## cubic Y2O3 (space group Ia-3), Si on Y's site next to a vacancy of O, charge -3, on the Y site with 6 O at 2.25 to 2.33 Å, atom: Si with 1 O at 1.77 Å and 4 Y at 2.82 to 2.99 Å, part of the defect
r²SCAN results
Si Bader charge q (ground state): -0.74 e

## rutile GeO2 (space group P42/mnm), Al on Ge's site next to Si on Ge's site, charge -1, atom: Si with 6 O at 1.76 to 1.85 Å, part of the defect
r²SCAN results
Si Bader charge q (ground state): 3.25 e

## bare InP (110) substrate, Si atom (in ClH2Si; bonded to 2 H and Cl, and to P of the surface) of reacted SiH2Cl2 (split into ClH2Si (on P) and Cl (on In)), coverage 0.68 × 10¹⁴ cm⁻²
r2SCAN on r2SCAN+rVV10 geometries results
remark: other products may be lower
ground-state QTAIM charge of Si: 2.52 e
Bader charge of Si with the core hole (hole charge included): 1.28 e
ΔN_Bader of the adsorbate (core-hole state minus ground state, overestimates charge transfer): 1.10

## Ta4N3 (space group I4/mmm, no. 139), Ta-site Si (Si_Ta), vacancy-ordered rock-salt structure, lowest-energy inequivalent site
r²SCAN results
Bader charge on Si: 0.42 e
magnetic moment on the Si atom: 0 μ_B
relaxation volume: 1.8 Å^3
minimum Si-N distance: 1.76 Å

## bare diamond(100), with symmetric dimers (2×1), Si atom (in C4H12NSi; bonded to N and 2 C, and to C of the surface) of reacted SiMe3(NMe2) (split into C4H12NSi (on C) and CH3 (on C)), coverage 0.99 × 10¹⁴ cm⁻²
r2SCAN on r2SCAN+rVV10 geometries results
remark: other products may be lower
ground-state QTAIM charge of Si: 2.81 e
Bader charge of Si with the core hole (hole charge included): 1.90 e
ΔN_Bader of the adsorbate (core-hole state minus ground state, overestimates charge transfer): 0.72

## IrAl (space group Pm-3m), Si migration by the vacancy mechanism, on Al's site, paired with a vacancy of Al
r²SCAN results
Bader charge of Si in the lowest-energy configuration: 1.23 e
local magnetic moment on Si in the most stable configuration: 0 μ_B
defect relaxation volume in the ground state: -8.4 Å^3
minimum Si-Ir distance in the ground state: 2.50 Å
minimum Si-Al distance in the ground state: 3.01 Å

## chlorinated α-Al2O3(0001), with 5.1 terminal Cl and 5.1 bridging OH per nm², Si atom (in C4H12NSi; bonded to 2 H and N, and to 3 O of the surface) of the adsorbed product of the step O-H* + SiH2(NEt2)2 → O-SiH2(NEt2)* + HNEt2, coverage 0.73 per nm²
r2SCAN on r2SCAN+rVV10 geometries results
remark: the product may have lower forms
ground-state QTAIM charge of Si: 2.99 e
Bader charge of Si with the core hole (hole charge included): 2.59 e
ΔN_Bader of the adsorbate (core-hole state minus ground state, overestimates charge transfer): 0.54

## pristine (10-10) facet of β-phase Si3N4, surface Si atom (bonded to 3 N, and to P of the adsorbate; 0.2 Å above the adsorbate-free surface's top heavy atom) beside intact adsorbed PH3, coverage 0.76 × 10¹⁴ cm⁻²
r2SCAN on r2SCAN+rVV10 geometries results
ground-state QTAIM charge of Si: 3.00 e
Bader charge of Si with the core hole (hole charge included): 2.72 e

## bare (111)-oriented platinum surface, Si atom (in Cl3Si; bonded to 3 Cl, and to Pt of the surface) of reacted SiHCl3 (split into Cl3Si (on Pt) and H (on Pt)), coverage 0.94 × 10¹⁴ cm⁻²
r2SCAN on r2SCAN+rVV10 geometries results
remark: other products may be lower
ground-state QTAIM charge of Si: 2.64 e
Bader charge of Si with the core hole (hole charge included): 1.69 e
ΔN_Bader of the adsorbate (core-hole state minus ground state, overestimates charge transfer): 1.22

## 4H-SiC (space group P6_3mc, no. 186), pair made of C-site O and H at an interstitial site (O_C–H_i), 4H phase, q = -1, C lattice site with 4 C–Si distances of 1.89 Å
r²SCAN results
Bader atomic charge at a single Si site (distance to defect centre: 2.7 Å): 2.72 e
Bader atomic charge at a single C site (distance to defect centre: 2.9 Å): -2.71 e
Bader atomic charge at a single C site (distance to defect centre: 3.0 Å): -2.73 e
Bader atomic charge at a single Si site (distance to defect centre: 3.0 Å): 2.72 e
Bader atomic charge at a single C site (distance to defect centre: 3.1 Å): -2.76 e
Bader atomic charge at a single C site (distance to defect centre: 3.4 Å): -2.71 e

## non-crystalline SiO2 carrying 4.1 OH per nm² of surface, Si atom (in C2H8NSi; bonded to 2 H and N, and to O of the surface) of the adsorbed product of the step O-SiH2(NEt2)* → O-SiH2(NHEt)* + CH2=CH2 (earlier: SiH2(NEt2)2 binds at O-H and loses NEt2 as HNEt2), coverage 0.69 × 10¹⁴ cm⁻²
r2SCAN on r2SCAN+rVV10 geometries results
remark: one small patch, and a learned potential made the glass; the surface is metastable, as it has a lower form; the product may have lower forms
ground-state QTAIM charge of Si: 2.90 e
Bader charge of Si with the core hole (hole charge included): 2.51 e
ΔN_Bader of the adsorbate (core-hole state minus ground state, overestimates charge transfer): 0.23

## MoP (space group P-6m2, no. 187), Mo-site Si (Si_Mo)
r²SCAN results
Bader charge on Si: 0.92 e
magnetic moment on the Si atom: 0 μ_B
relaxation volume: 4.3 Å^3
minimum Si-P distance: 2.35 Å
minimum Si-Mo distance: 2.77 Å

## bare TiN (100) substrate, Si atom (in C3H10NSi; bonded to N and 3 C) of the adsorbed product of the step SiMe3(NHSiMe3) → SiMe3* + NHSiMe3*, coverage 0.86 × 10¹⁴ cm⁻²
r2SCAN on r2SCAN+rVV10 geometries results
remark: the program warned about the relaxation's electronic state; the product may have lower forms; the hole is probably overscreened in this small cell
Bader charge of Si with the core hole (hole charge included): 2.24 e
ΔN_Bader of the adsorbate (core-hole state minus ground state, overestimates charge transfer): 0.43

## p(2×2) asymmetric-dimer phase of clean Si0.5Ge0.5(100), surface Si atom (bonded to 3 Ge, and to O of the adsorbate; 1.6 Å below the adsorbate-free surface's top heavy atom) beside reacted N2O (split into N2 (with no bond to the surface) and O (on Si)), coverage 0.82 × 10¹⁴ cm⁻²
r2SCAN on r2SCAN+rVV10 geometries results
remark: one random arrangement of the alloy; other products may be lower
ground-state QTAIM charge of Si: 1.06 e
Bader charge of Si with the core hole (hole charge included): 0.36 e

## bare (0001)-oriented cobalt surface, Si atom (bonded to 3 Co of the surface) of reacted SiI4 (split into Si (on Co) and 4 × I (on Co)), coverage 1.19 × 10¹⁴ cm⁻²
r2SCAN on r2SCAN+rVV10 geometries results
remark: other products may be lower
ground-state QTAIM charge of Si: 0.36 e
Bader charge of Si with the core hole (hole charge included): -0.24 e
ground-state μ_spin(Si): -0.14 μ_B
spin moment on the silicon atom in the core-hole final state: -0.08 μ_B
ΔN_Bader of the adsorbate (core-hole state minus ground state, overestimates charge transfer): 1.53

## adsorbate-free CoSi2(111) cut to expose an intact Si-Co-Si sandwich layer, surface Si atom (bonded to 3 Co, and to O of the adsorbate; 0.3 Å above the adsorbate-free surface's top heavy atom) beside intact adsorbed RuO4, coverage 0.91 × 10¹⁴ cm⁻²
r2SCAN on r2SCAN+rVV10 geometries results
remark: partly dissociated, with a bond stretched by over 18%; may be in another magnetic state; at best metastable, as a reacted form is lower; a bond of the surface opens
ground-state QTAIM charge of Si: 1.33 e
Bader charge of Si with the core hole (hole charge included): 0.67 e